Computed values

low-cristobalite SiO2(101) (single-silanol coverage: 4.9 nm⁻²), band of the Mo-H stretch of MoH bonded to three Cl and O (one mode per cell) at the reacting site after the step O-MoCl4* + SiH4 → O-MoHCl3* + SiH3Cl (earlier: MoCl5 binds at O-H and loses Cl as HCl), 1.6 nm² cell
functional: GGA-PBEsol
remark: such values missed their lab check in r2SCAN+rVV10; the product may have lower forms
ω_harm: 1958 cm⁻¹